Calculated properties

* orthorhombic CdCuSc$_{3}$Si$_{2}$Zn$_{2}$ in Amm2: WC (remark: doubtful: it includes the strain energy of another functional's geometry) Sc$_{3}$CuZn$_{3}$Si$_{2}$–Sc$_{3}$CuCd$_{3}$Si$_{2}$ mixing energy (P$\bar{6}$2m endmembers as reference) 4.638 meV/atom